Relaxed structures from a DFT study of CH3CHI adsorbed on Ir(111) precovered with 7.8 Cl per nm²

They can include metastable forms and reference structures, such as a clean host or a free molecule. Learned potentials proposed many of the starting structures, and made any amorphous part.

A slab (C2Cl8H4IIr96), relaxed in rev-vdW-DF2 with the first 64 atoms held:
111
Lattice="10.9144 0 0 -5.4572 9.4522 0 0 0 27.5" pbc="T T F"
Ir 1.364 0.788 6
Ir 4.093 0.788 6
Ir 6.822 0.788 6
Ir 9.55 0.788 6
Ir 0 3.151 6
Ir 2.729 3.151 6
Ir 5.457 3.151 6
Ir 8.186 3.151 6
Ir -1.364 5.514 6
Ir 1.364 5.514 6
Ir 4.093 5.514 6
Ir 6.822 5.514 6
Ir -2.729 7.877 6
Ir 0 7.877 6
Ir 2.729 7.877 6
Ir 5.457 7.877 6
Ir 0 0 8.228
Ir 2.729 0 8.228
Ir 5.457 0 8.228
Ir 8.186 0 8.228
Ir -1.364 2.363 8.228
Ir 1.364 2.363 8.228
Ir 4.093 2.363 8.228
Ir 6.822 2.363 8.228
Ir -2.729 4.726 8.228
Ir 0 4.726 8.228
Ir 2.729 4.726 8.228
Ir 5.457 4.726 8.228
Ir -4.093 7.089 8.228
Ir -1.364 7.089 8.228
Ir 1.364 7.089 8.228
Ir 4.093 7.089 8.228
Ir 0 1.575 10.456
Ir 2.729 1.575 10.456
Ir 5.457 1.575 10.456
Ir 8.186 1.575 10.456
Ir -1.364 3.938 10.456
Ir 1.364 3.938 10.456
Ir 4.093 3.938 10.456
Ir 6.822 3.938 10.456
Ir -2.729 6.301 10.456
Ir 0 6.301 10.456
Ir 2.729 6.301 10.456
Ir 5.457 6.301 10.456
Ir -4.093 8.665 10.456
Ir -1.364 8.665 10.456
Ir 1.364 8.665 10.456
Ir 4.093 8.665 10.456
Ir 1.364 0.788 12.684
Ir 4.093 0.788 12.684
Ir 6.822 0.788 12.684
Ir 9.55 0.788 12.684
Ir 0 3.151 12.684
Ir 2.729 3.151 12.684
Ir 5.457 3.151 12.684
Ir 8.186 3.151 12.684
Ir -1.364 5.514 12.684
Ir 1.364 5.514 12.684
Ir 4.093 5.514 12.684
Ir 6.822 5.514 12.684
Ir -2.729 7.877 12.684
Ir 0 7.877 12.684
Ir 2.729 7.877 12.684
Ir 5.457 7.877 12.684
Ir 1.378 2.345 14.918
Ir 6.824 2.344 14.94
Ir 4.106 2.381 14.893
Ir 9.547 2.361 14.866
Ir 0.011 4.731 14.88
Ir 8.188 4.715 14.938
Ir -1.365 7.105 14.895
Ir 1.362 7.085 14.927
Ir -2.731 9.443 14.88
Ir 0.015 9.448 14.883
Ir 2.722 9.424 14.899
Ir 5.462 9.429 14.892
Ir 2.734 4.726 14.95
Ir 5.462 4.72 14.986
Ir 4.103 7.07 14.969
Ir 6.816 7.076 14.966
Ir 0.034 1.551 17.017
Ir 2.714 1.588 17.039
Ir -1.351 8.661 17.02
Ir 5.492 1.574 17.063
Ir 8.176 1.558 17.056
Ir -1.33 3.921 17.061
Ir 1.363 3.935 17.078
Ir 6.867 3.898 17.142
Ir -2.704 6.302 17.085
Ir -0.023 6.322 17.062
Ir 2.706 6.311 17.149
Ir 4.091 8.633 17.072
Ir -4.075 8.671 17.142
Ir 4.078 3.929 17.164
Ir 5.48 6.289 17.189
Ir 1.367 8.665 17.238
Cl 4.127 0.812 18.926
Cl 9.589 0.759 18.942
Cl 0.119 3.686 19.132
Cl -1.565 6.43 19.178
C 1.165 8.475 19.322
Cl 7.226 3.558 19.413
Cl 3.82 3.784 19.477
Cl 5.614 6.3 19.465
H 0.152 8.09 19.476
Cl -3.981 8.945 19.453
I 2.323 6.628 19.755
H 6.654 1.068 20.056
C 6.931 0.058 20.391
H 7.986 0.092 20.683
H 0.885 9.281 21.295

A slab (C2Cl8H4IIr96), relaxed in rev-vdW-DF2 with the first 64 atoms held:
111
Lattice="10.9144 0 0 -5.4572 9.4522 0 0 0 27.5" pbc="T T F"
Ir 1.364 0.788 6
Ir 4.093 0.788 6
Ir 6.822 0.788 6
Ir 9.55 0.788 6
Ir 0 3.151 6
Ir 2.729 3.151 6
Ir 5.457 3.151 6
Ir 8.186 3.151 6
Ir -1.364 5.514 6
Ir 1.364 5.514 6
Ir 4.093 5.514 6
Ir 6.822 5.514 6
Ir -2.729 7.877 6
Ir 0 7.877 6
Ir 2.729 7.877 6
Ir 5.457 7.877 6
Ir 0 0 8.228
Ir 2.729 0 8.228
Ir 5.457 0 8.228
Ir 8.186 0 8.228
Ir -1.364 2.363 8.228
Ir 1.364 2.363 8.228
Ir 4.093 2.363 8.228
Ir 6.822 2.363 8.228
Ir -2.729 4.726 8.228
Ir 0 4.726 8.228
Ir 2.729 4.726 8.228
Ir 5.457 4.726 8.228
Ir -4.093 7.089 8.228
Ir -1.364 7.089 8.228
Ir 1.364 7.089 8.228
Ir 4.093 7.089 8.228
Ir 0 1.575 10.456
Ir 2.729 1.575 10.456
Ir 5.457 1.575 10.456
Ir 8.186 1.575 10.456
Ir -1.364 3.938 10.456
Ir 1.364 3.938 10.456
Ir 4.093 3.938 10.456
Ir 6.822 3.938 10.456
Ir -2.729 6.301 10.456
Ir 0 6.301 10.456
Ir 2.729 6.301 10.456
Ir 5.457 6.301 10.456
Ir -4.093 8.665 10.456
Ir -1.364 8.665 10.456
Ir 1.364 8.665 10.456
Ir 4.093 8.665 10.456
Ir 1.364 0.788 12.684
Ir 4.093 0.788 12.684
Ir 6.822 0.788 12.684
Ir 9.55 0.788 12.684
Ir 0 3.151 12.684
Ir 2.729 3.151 12.684
Ir 5.457 3.151 12.684
Ir 8.186 3.151 12.684
Ir -1.364 5.514 12.684
Ir 1.364 5.514 12.684
Ir 4.093 5.514 12.684
Ir 6.822 5.514 12.684
Ir -2.729 7.877 12.684
Ir 0 7.877 12.684
Ir 2.729 7.877 12.684
Ir 5.457 7.877 12.684
Ir 0.011 0.014 14.887
Ir -1.363 2.377 14.895
Ir 0.012 4.727 14.881
Ir 2.726 4.709 14.898
Ir 5.458 4.704 14.89
Ir 8.181 4.715 14.877
Ir -4.082 7.076 14.912
Ir -1.353 7.107 14.883
Ir 1.371 7.084 14.941
Ir 4.092 7.095 14.864
Ir 2.728 9.442 14.946
Ir 2.737 0.012 14.954
Ir 4.103 2.342 14.975
Ir 6.822 2.34 14.96
Ir 1.377 2.367 14.96
Ir -0.001 9.436 14.957
Ir -1.364 3.938 17.017
Ir -2.751 6.301 17.031
Ir 5.487 6.277 17.02
Ir -0.011 1.602 17.072
Ir 8.217 1.581 17.099
Ir 4.1 3.91 17.068
Ir 6.822 3.935 17.141
Ir 1.364 3.963 17.135
Ir 0.025 6.326 17.05
Ir 2.728 6.313 17.057
Ir -4.103 8.662 17.065
Ir 4.118 8.652 17.074
Ir 2.719 1.579 17.182
Ir 5.495 1.553 17.175
Ir -1.388 8.648 17.156
Ir 1.414 8.628 17.245
Cl -1.373 5.504 18.894
Cl 4.057 5.461 18.955
Cl 9.591 1.844 19.14
Cl 5.6 8.405 19.122
C 1.31 8.595 19.324
Cl -1.833 8.35 19.439
Cl 2.589 1.628 19.463
Cl 1.258 4.218 19.452
Cl 6.845 4.204 19.478
H 0.433 7.993 19.595
I 6 1.194 19.759
H 2.796 7.305 20.152
H 3.289 9.02 20.164
C 2.441 8.337 20.287
H 2.077 8.417 21.326

A slab (C2Cl8H4IIr96), relaxed in rev-vdW-DF2 with the first 64 atoms held:
111
Lattice="10.9144 0 0 -5.4572 9.4522 0 0 0 27.5" pbc="T T F"
Ir 1.364 0.788 6
Ir 4.093 0.788 6
Ir 6.822 0.788 6
Ir 9.55 0.788 6
Ir 0 3.151 6
Ir 2.729 3.151 6
Ir 5.457 3.151 6
Ir 8.186 3.151 6
Ir -1.364 5.514 6
Ir 1.364 5.514 6
Ir 4.093 5.514 6
Ir 6.822 5.514 6
Ir -2.729 7.877 6
Ir 0 7.877 6
Ir 2.729 7.877 6
Ir 5.457 7.877 6
Ir 0 0 8.228
Ir 2.729 0 8.228
Ir 5.457 0 8.228
Ir 8.186 0 8.228
Ir -1.364 2.363 8.228
Ir 1.364 2.363 8.228
Ir 4.093 2.363 8.228
Ir 6.822 2.363 8.228
Ir -2.729 4.726 8.228
Ir 0 4.726 8.228
Ir 2.729 4.726 8.228
Ir 5.457 4.726 8.228
Ir -4.093 7.089 8.228
Ir -1.364 7.089 8.228
Ir 1.364 7.089 8.228
Ir 4.093 7.089 8.228
Ir 0 1.575 10.456
Ir 2.729 1.575 10.456
Ir 5.457 1.575 10.456
Ir 8.186 1.575 10.456
Ir -1.364 3.938 10.456
Ir 1.364 3.938 10.456
Ir 4.093 3.938 10.456
Ir 6.822 3.938 10.456
Ir -2.729 6.301 10.456
Ir 0 6.301 10.456
Ir 2.729 6.301 10.456
Ir 5.457 6.301 10.456
Ir -4.093 8.665 10.456
Ir -1.364 8.665 10.456
Ir 1.364 8.665 10.456
Ir 4.093 8.665 10.456
Ir 1.364 0.788 12.684
Ir 4.093 0.788 12.684
Ir 6.822 0.788 12.684
Ir 9.55 0.788 12.684
Ir 0 3.151 12.684
Ir 2.729 3.151 12.684
Ir 5.457 3.151 12.684
Ir 8.186 3.151 12.684
Ir -1.364 5.514 12.684
Ir 1.364 5.514 12.684
Ir 4.093 5.514 12.684
Ir 6.822 5.514 12.684
Ir -2.729 7.877 12.684
Ir 0 7.877 12.684
Ir 2.729 7.877 12.684
Ir 5.457 7.877 12.684
Ir 6.818 2.341 14.926
Ir -1.357 2.365 14.865
Ir 1.375 2.353 14.935
Ir 4.093 2.381 14.886
Ir -2.727 4.737 14.879
Ir 2.72 4.715 14.948
Ir 5.452 4.712 14.934
Ir -4.097 7.106 14.906
Ir 4.096 7.068 14.948
Ir -5.455 9.446 14.889
Ir 0.005 9.434 14.891
Ir 2.717 9.426 14.899
Ir -2.722 9.451 14.892
Ir -0.002 4.728 14.954
Ir -1.367 7.09 14.95
Ir 1.359 7.068 14.972
Ir 8.166 1.526 17.034
Ir 0.015 1.574 17.044
Ir 2.735 1.606 17.043
Ir 5.483 1.584 17.064
Ir -1.385 3.942 17.056
Ir 1.341 3.91 17.133
Ir 6.821 3.903 17.059
Ir -2.747 6.338 17.077
Ir 5.468 6.314 17.089
Ir -1.357 8.646 17.055
Ir 4.103 8.622 17.06
Ir -4.076 8.709 17.137
Ir -0.03 6.287 17.155
Ir 2.757 6.276 17.159
Ir 1.373 8.649 17.154
Ir 4.135 3.935 17.253
Cl 9.579 0.656 18.947
Cl 4.144 0.797 18.939
Cl 8.272 3.482 19.088
Cl 6.796 6.142 19.087
C 4.017 3.978 19.336
Cl 0.889 3.324 19.368
Cl -0.507 6.328 19.42
Cl 1.415 8.823 19.491
Cl -4.022 9.059 19.459
H 3.115 3.399 19.571
I 3.152 6.024 19.769
H 5.536 2.676 20.12
C 5.096 3.66 20.346
H 5.915 4.381 20.384
H 4.645 3.593 21.352

A slab (Cl8Ir96), relaxed in rev-vdW-DF2 with the first 64 atoms held:
104
Lattice="10.9144 0 0 -5.4572 9.4522 0 0 0 27.5" pbc="T T F"
Ir 1.364 0.788 6
Ir 4.093 0.788 6
Ir 6.822 0.788 6
Ir 9.55 0.788 6
Ir 0 3.151 6
Ir 2.729 3.151 6
Ir 5.457 3.151 6
Ir 8.186 3.151 6
Ir -1.364 5.514 6
Ir 1.364 5.514 6
Ir 4.093 5.514 6
Ir 6.822 5.514 6
Ir -2.729 7.877 6
Ir 0 7.877 6
Ir 2.729 7.877 6
Ir 5.457 7.877 6
Ir 0 0 8.228
Ir 2.729 0 8.228
Ir 5.457 0 8.228
Ir 8.186 0 8.228
Ir -1.364 2.363 8.228
Ir 1.364 2.363 8.228
Ir 4.093 2.363 8.228
Ir 6.822 2.363 8.228
Ir -2.729 4.726 8.228
Ir 0 4.726 8.228
Ir 2.729 4.726 8.228
Ir 5.457 4.726 8.228
Ir -4.093 7.089 8.228
Ir -1.364 7.089 8.228
Ir 1.364 7.089 8.228
Ir 4.093 7.089 8.228
Ir 0 1.575 10.456
Ir 2.729 1.575 10.456
Ir 5.457 1.575 10.456
Ir 8.186 1.575 10.456
Ir -1.364 3.938 10.456
Ir 1.364 3.938 10.456
Ir 4.093 3.938 10.456
Ir 6.822 3.938 10.456
Ir -2.729 6.301 10.456
Ir 0 6.301 10.456
Ir 2.729 6.301 10.456
Ir 5.457 6.301 10.456
Ir -4.093 8.665 10.456
Ir -1.364 8.665 10.456
Ir 1.364 8.665 10.456
Ir 4.093 8.665 10.456
Ir 1.364 0.788 12.684
Ir 4.093 0.788 12.684
Ir 6.822 0.788 12.684
Ir 9.55 0.788 12.684
Ir 0 3.151 12.684
Ir 2.729 3.151 12.684
Ir 5.457 3.151 12.684
Ir 8.186 3.151 12.684
Ir -1.364 5.514 12.684
Ir 1.364 5.514 12.684
Ir 4.093 5.514 12.684
Ir 6.822 5.514 12.684
Ir -2.729 7.877 12.684
Ir 0 7.877 12.684
Ir 2.729 7.877 12.684
Ir 5.457 7.877 12.684
Ir 0.015 0 14.938
Ir 1.373 2.353 14.874
Ir 4.114 2.365 14.886
Ir 6.835 2.365 14.943
Ir 9.547 2.359 14.878
Ir 0.004 4.733 14.877
Ir 2.728 4.721 14.926
Ir 8.182 4.719 14.941
Ir -1.374 7.095 14.893
Ir 4.103 7.101 14.917
Ir 0.001 9.445 14.855
Ir 2.725 9.439 14.884
Ir -2.732 9.45 14.941
Ir 5.464 4.722 14.954
Ir 1.369 7.071 14.958
Ir 6.82 7.076 14.976
Ir 0.044 1.569 17.043
Ir 5.491 1.55 17.049
Ir -1.374 3.912 17.038
Ir 1.367 3.971 17.044
Ir 2.755 1.575 17.082
Ir 8.192 1.552 17.088
Ir 4.106 3.886 17.084
Ir -2.711 6.307 17.113
Ir 0.002 6.308 17.111
Ir 2.738 6.307 17.131
Ir 5.447 6.312 17.123
Ir 1.345 8.642 17.058
Ir -1.358 8.685 17.054
Ir 4.076 8.683 17.081
Ir 6.838 3.931 17.165
Ir -4.081 8.668 17.165
Cl 0.008 3.153 18.985
Cl 5.471 0.004 19.057
Cl 8.908 0.418 19.14
Cl 3.381 2.747 19.141
Cl -1.362 6.257 19.148
Cl 4.088 6.257 19.163
Cl 6.884 3.823 19.473
Cl -4.016 8.748 19.475
